First-principles data

[DFT-r2SCAN] amorphous InGaZnO4, Ga atom (bonded to 4 O; 2.47 Å from the defect) at interstitial H (charge +1; as a hydroxyl; nearest metals In at 2.5 Å, Ga at 2.5 Å, Zn at 2.5 Å, In at 2.5 Å and In at 3.0 Å) (remark: such values missed their lab check; a learned potential made the glass): ⁷¹Ga C_Q = 26.9 MHz, EFG tensor asymmetry = 0.39